Simulation summary

crystal  system  method  remark  log10 of the equilibrium fractional coverage by the intact molecule, ignoring reactions (250 °C)
pristine Cu(111)  hydridodimethylaluminium adsorbed on a full inhibitor layer of butanethiol (bound by BuSH → C4H9S* + ½ H2; 6.1 per nm²), 1.48 nm² cell, gas at 10 Pa  transition-state theory on optB88-vdW//r2SCAN+rVV10  not checked against measurements; with estimated vibrations  -8.3
methylated amorphous SiO2 with 2.8 Si-CH3/nm² and 1.4 OH/nm² (model of SiOCH)  bis(1-dimethylamino-2-propoxo)nickel adsorbed, 1.45 nm² cell, gas at 10 Pa  transition-state theory on rev-vdW-DF2//r2SCAN+rVV10  not checked against measurements; one patch of a glass that a learned potential made; the slab may have a lower form  -3.9
pristine W(110)  bis(cyclopentadienyl)dihydridomolybdenum adsorbed on a full inhibitor layer of butanethiol (bound by BuSH → C4H9S* + ½ H2; 6.1 per nm²), 1.48 nm² cell, gas at 10 Pa  transition-state theory on rev-vdW-DF2//r2SCAN+rVV10  not checked against measurements; with estimated vibrations  -10.9
bare TiN(100)  bis(ethylcyclopentadienyl)ruthenium adsorbed on a full inhibitor layer of methanesulfonic acid (bound by MeSO3H → CH3SO3* + ½ H2; 5.6 per nm²), less one molecule per cell,, 1.78 nm² cell, gas at 10 Pa  transition-state theory on r2SCAN+rVV10  not checked against measurements; with estimated vibrations  -6.7
amorphous HfO2 with 6.7×10¹⁴ OH/cm²  H2O adsorbed on a full inhibitor layer of CF3COOH (bound by CF3COOH + OH* → C2O2F3* + H2O; 4.2 per nm²), 1.19 nm² cell, gas at 10 Pa  transition-state theory on rev-vdW-DF2//r2SCAN+rVV10  r2SCAN+rVV10 missed its lab check on layers' densities and losses; one patch of a glass that a learned potential made  -2.3
amorphous MoO3 with 4.1 OH per nm² (a model of molybdenum's native oxide), carrying the product of Ru(dmbd)(CO)3 → Ru(dmbd)(CO)2* + CO  H2 adsorbed, 1.46 nm² cell, gas at 10 Pa  transition-state theory on optB88-vdW//r2SCAN+rVV10  not checked against measurements; one patch of a glass that a learned potential made; the precursor's own reaction is doubtful  -11.8
bare Ru(0001)  RuO4 adsorbed on a full inhibitor layer of butanoic acid (bound by nPrCOOH → C4H7O2* + ½ H2; 6.3 per nm²), less one molecule per cell,, 1.57 nm² cell, gas at 10 Pa  transition-state theory on optB88-vdW//r2SCAN+rVV10  not checked against measurements; it binds more strongly between the inhibitors; the adsorbed precursor is ionized, so this holds only at about one per cell; with estimated vibrations  -2.8